Computed values

Crystal; Space group; Method; Electron density of states mass [m_e]; Effective density of conduction states at 300 K [per cm³]; Distance to the next conduction band of its spin [eV]; Hole mass [m_e]; Hole density of states mass [m_e]; Effective density of valence states at 300 K [per cm³]
AcFe2O6Tl; Imm2; r²SCAN+U; 0.37; 5.7e+18; 1.80; 1.1; 2.0; 6.9e+19